Computed values

Task: estimate the r2SCAN+rVV10 result for KErS2 (R-3m).
Answer: electrons per atom (filled shells, K 3p) 6.0, band centre from the valence band top (filled shells, K 3p) -12.80 eV, electrons per atom (filled shells, Er 5d) 1.8, electrons per atom (filled shells, S 3p) 4.9 and band centre from the valence band top (filled shells, S 3p) -1.54 eV

Q: What does r2SCAN give for intermetallic ScHf2Zr5 (I4/mmm)?
A: The volume is 23.1 Å³ per atom.

Task: estimate the r2SCAN + SOC result for C6H10CdN4O8S2 (P2_1/c).
Answer: valence spin splitting 0.00 meV, valence spin splitting coefficient α 0.00 eV Å, conduction spin splitting 0.00 meV and conduction spin splitting coefficient α 0.00 eV Å

Q: What does r2SCAN+rVV10 give for RaCaMgP2 (Cmc21)?
A: The mean Bader basin volume (Ra) is 33.2 Å³, the mean Bader basin volume (Ca) is 14.1 Å³, the mean Bader basin volume (Mg) is 6.8 Å³ and the mean Bader basin volume (P) is 40.6 Å³.

Q: What does r2SCAN shifted to the HSE06 gap + SOC give for YBi3S6 (P21/m)?
A: The refractive index at long wavelengths is 3.25, the electronic permittivity is 10.5, the refractive index at 589 nm is 4.01, the birefringence at long wavelengths is 0.029, the birefringence at 589 nm is 0.086 and the onset of direct absorption at 1 per μm is 1.51 eV.

Task: estimate the r2SCAN result for intermetallic Mg3Ni2Ga (Fd-3m).
Answer: field gradient Vzz (Mg) -1.36 ×10²¹ V/m², field gradient's asymmetry (Mg) 0.42, quadrupole coupling size (Mg) 6.54 MHz, highest NQR line (Mg) 1.90 MHz, field gradient Vzz (Ni) -2.40 ×10²¹ V/m² and field gradient's asymmetry (Ni) 0.00

Task: estimate the r2SCAN result for the zirconium aluminum antimonide Zr6AlSb2 (P-62m).
Answer: interband ε2 (3 eV) 14 and interband ε2 (5 eV) 6.9

Task: estimate the r2SCAN+U result for the barium hafnium vanadium oxide Ba3HfV2O9 (C2).
Answer: electrons per atom (filled shells, O 2p) 5.1 and band centre from the valence band top (filled shells, O 2p) -3.15 eV

Task: estimate the r2SCAN + SOC result for KBaBP2O8 (Cc).
Answer: r2SCAN gap with the coupling 6.08 eV

Task: estimate the HSE06 result for NaY2OsO6 (P21/c).
Answer: calculated least direct gap 2.82 eV

Task: estimate the r2SCAN+rVV10 result for Cs3Gd2Br9 (R-3c).
Answer: mean Bader charge (Cs) 0.87 e, mean Bader charge (Gd) 1.97 e and mean Bader charge (Br) -0.73 e

Q: What does r2SCAN give for Sc2Co5B4 (Fmmm)?
A: The unscreened plasma energy of free electrons is 2.97 eV, the least unscreened plasma energy over polarisations is 2.47 eV, the lowest plasmon is 16.50 eV, the plasmonic quality −ε1/ε2 at 633 nm is 0.12, the sunlight absorbed by an opaque piece is 44 % and the daylight through a 10 nm film is 30 %.

Q: What does r2SCAN give for NbO(PO4) (Cc)?
A: The electron mass (along b) is 1.4 m_e, the electron mass (at 13° from a) is 2.1 m_e and the electron mass (at 13° from the normal to the ab plane) is 4.6 m_e.

Q: What does r2SCAN give for the vanadium molybdenum nitride VMoN2 (P6_3/mmc)?
A: The states at the Fermi level is 0.36 per eV per atom.

Q: What does r2SCAN+rVV10 give for YbPo (Fm-3m)?
A: The states at the Fermi level is 0.28 per eV per atom.

Q: What does r2SCAN+U give for the iron titanium oxide Fe9Ti3O16 (P-1)?
A: The effective density of valence states at 300 K is 6.3e+20 per cm³, the distance to the next valence band of its spin is 0.01 eV and the distance to the valence top of the other spin is 0.06 eV.

Task: estimate the r2SCAN+rVV10 result for the strontium silver uranium sulfide Sr2Ag2US6 (C2/m).
Answer: electron density of states mass 22 m_e, effective density of conduction states at 300 K 2.6e+21 per cm³, distance to the next conduction band 0.30 eV, hole mass 0.81 m_e, hole density of states mass 1.0 m_e and effective density of valence states at 300 K 2.5e+19 per cm³

Task: estimate the r2SCAN result for the barium hafnium fluoride BaHfF6 (Fm-3m).
Answer: electrons per atom (filled shells, Ba 5p) 5.9, band centre from the valence band top (filled shells, Ba 5p) -7.88 eV, electrons per atom (filled shells, Hf 5d) 1.4, band centre from the valence band top (filled shells, Hf 5d) -1.76 eV, electrons per atom (filled shells, F 2p) 5.7 and band centre from the valence band top (filled shells, F 2p) -0.85 eV

Task: estimate the r2SCAN result for the zirconium manganese ruthenium boride Zr2MnRu5B2 (P4/mbm).
Answer: plasma frequency 2.75 eV, rms Fermi velocity 2.73 ×10⁵ m/s, resistivity times mean free path 20.5 ×10⁻¹⁶ Ω m², lowest plasma frequency 2.68 eV, highest plasma frequency 2.78 eV and resistivity times mean free path along best axis 18.7 ×10⁻¹⁶ Ω m²

Q: What does r2SCAN give for La2CuZn5 (Cmcm)?
A: The electrons per atom (filled shells, La 5d) is 2.8, the band centre from the Fermi level (filled shells, La 5d) is -1.97 eV, the electrons per atom (filled shells, La 4f) is 0.2, the band centre from the Fermi level (filled shells, La 4f) is -1.33 eV, the electrons per atom (filled shells, Cu 3d) is 9.7 and the band centre from the Fermi level (filled shells, Cu 3d) is -3.00 eV.

Q: What does r2SCAN give for intermetallic Ag4AuZn4 (I4/mmm)?
A: The colour CIELAB (L*) is 89, the colour CIELAB (a*) is -1, the colour CIELAB (b*) is 6 and the colour CIELAB (C*) is 6.

Q: What does r2SCAN give for the europium oxide EuO2 (C2/m)?
A: The net magnetic moment is 0.00 μB per atom.

Task: estimate the r2SCAN result for BaAg9In4 (I4/mcm).
Answer: states at the Fermi level per eV per atom of its element (Ba 5d) 0.67, states at the Fermi level per eV per atom of its element (Ag 4d) 0.062, states at the Fermi level per eV per atom of its element (In 5s) 0.084 and states at the Fermi level per eV per atom of its element (In 5p) 0.87

Task: estimate the r2SCAN+rVV10 result for the rubidium magnesium indium chloride RbMgInCl6 (P312).
Answer: hole mass (in the ab plane) 4.7 m_e and hole mass (along c) 40 m_e